DFT results

SnSi2Ge3 [P3m1], neutral Sn-on-Si antisite defect (Sn_Si) (site 1 of 2), periodic cell with 24 atoms by LDA+SOC -> electronic density of states near the Fermi level (within about 0.4 eV) 0.091 states/eV per atom